Calculated properties

crystal; symmetry; system; method; remark; result
monoclinic hafnia; No. 14; H(i)–Ba(Hf), charge -3, C1 symmetry, local vibrational mode: the 3rd highest of 3; RPBE at r2SCAN's lattice; may depend on the cell's size and k-points; harmonic wavenumber 961 cm-1
OH-terminated amorphous SiO2 (4.1 OH nm⁻²); -; "band of the skeletal bend at CH bonded to two C and Hf (mixed with the bend of CH bonded to two C and Hf; skeletal bend at Hf bonded to five C, N and two O; 2 modes per cell) at the reacting site after the step O-H* + O-Hf(C5H5)(NMe2)2* → (O)2Hf(C5H5)(NMe2)* + HNMe2 (earlier: HfCp(NMe2)3 binds at O-H and loses NMe2 as HNMe2), computational cell 1.5 nm² in area"; r2SCAN+rVV10; "such values missed their lab check in r2SCAN+rVV10; one small patch, and a learned potential made the glass; the product may have lower forms"; intensity-weighted band centre (harmonic) 860 cm-1
zinc blende SiGe; No. 216; O(i)–F(i), an ordered alloy, charge -1, Cs symmetry, local vibrational mode: the 2nd highest of 7 found about its light atoms; PBEsol at r2SCAN's lattice; the defect has a further local mode, which wasn't calculated; harmonic vibrational frequency (64-site supercell, single k-point) 524 cm-1
clean Si0.75Ge0.25(001)-2×1; -; "band of the bend of SiH bonded to two Cl and Si (the lower in wavenumber of 2 such; one mode per cell) at the reacting site after the step SiH2Cl2(g) → SiHCl2* + H* (at the two atoms of one dimer (bare Si and bare Si)), 2.4 nm² cell"; rev-vdW-DF2; the product may have lower forms; harmonic wavenumber 710 cm-1
wurtzite gallium nitride; No. 186; O(N), charge +1, C3v symmetry, local vibrational mode: the highest of 2, 2-fold degenerate, in a phonon gap; HSE06 at r2SCAN's lattice; its lab check passed, but had no case like this; harmonic wavenumber 428 cm-1
H-saturated Si(100)-2×1 (two H per dimer, one on each Si); -; gain peak (mostly the symmetric C-H stretch of CH3 bonded to N) in the infrared difference spectrum (after less before, reacting groups only, field normal to the surface, 20 cm-1 line width) of the step Si-H* + Hf(NEtMe)4 → Si-NEtMe* + HfH(NEtMe)3, computational cell 1.2 nm² in area; r2SCAN+rVV10; the product may have lower forms; harmonic wavenumber 2952 cm-1
β-Si3N4(0001) with 6.0 NH2 and 6.0 NH per nm²; -; "gain peak (mostly the N-H stretch of hydrogen-bonded NH bonded to two Si; the higher in wavenumber of 2 such) in the infrared difference spectrum (after less before, reacting groups only, field normal to the surface, 20 cm-1 line width) of the step N-H* + SiMe3Cl → N-SiMe2Cl* + CH4, 1.5 nm² cell"; r2SCAN+rVV10; "such values missed their lab check in r2SCAN+rVV10; the product may have lower forms"; harmonic wavenumber 3319 cm-1
clean Ru(0001) surface; -; "band of the in-plane vibration of H bonded to three Ru (the higher in wavenumber of 2 such; one mode per cell) at the reacting site after the step N2H4 → NHNH2* + H* (N2H4 dissociates at a bond to H), computational cell 1.0 nm² in area"; rev-vdW-DF2; "such values missed their lab check in r2SCAN+rVV10; the product may have lower forms"; harmonic wavenumber 784 cm-1
gaseous AlOI⁺; -; doublet, cation of: iodooxoaluminium; ωB97X-D3(BJ); -; "harmonic wavenumber of normal mode 1 of 4 in order of increasing frequency 136 cm-1; harmonic wavenumber of normal mode 2 of 4 in order of increasing frequency 146 cm-1; harmonic wavenumber of normal mode 3 of 4 in order of increasing frequency 365 cm-1; harmonic wavenumber of normal mode 4 of 4 in order of increasing frequency 916 cm-1"
otherwise H-covered 4H-SiC(11-20); -; "band of the Si-H stretch of SiH bonded to three C (the lower in wavenumber of 2 such; one mode per cell) at the reacting site before the step SiH4(g) → SiH3* + H* (at two bonded surface atoms (bare Si and bare C)), 1.1 nm² cell"; rev-vdW-DF2; -; harmonic wavenumber 2072 cm-1
Ge(100)-(2×1), with one OH and one H on each dimer, and every OH on the same side of the row; -; "band of the rock of CH3 bonded to C (mixed with the rock of CH3 bonded to N; the highest in wavenumber of 3 such; 4 modes per cell) at the reacting site after the step O-H* + Hf(NEtMe)4 → O-Hf(NEtMe)3* + HNEtMe, 1.3 nm² cell"; r2SCAN+rVV10; the product may have lower forms; intensity-weighted band centre (harmonic) 1082 cm-1
IGZO (InGaZnO4); No. 10; Zn(Ga)–N(O), Ga and Zn ordered in rows, charge +3, C1 symmetry, local vibrational mode: the 2nd highest of 3, an asymmetric O-N-O stretch; HSE06 at r2SCAN's lattice; its lab check passed, but had no case like this; harmonic wavenumber 1031 cm-1